Computed values

S4 Sb6 Te5, neutral Sb vacancy defect (site 5 of 6) in a sheet, 30-atom supercell, referenced to the pure elements | MS0 (remark: doubtful: it includes the strain energy of another functional's geometry) | formation energy 1.19 eV